Calculated properties

| compound | symmetry | system | theory | interstitial fluorine binding energy [eV] | volume occupied by a single inserted F atom [Å3] | Δμ_tot of the cell upon incorporation of a single F atom [μB] |
|---|---|---|---|---|---|---|
| EuMgPd | Pnma | interstitial F | r²SCAN | 4.75 | 10.0 | -0.22 |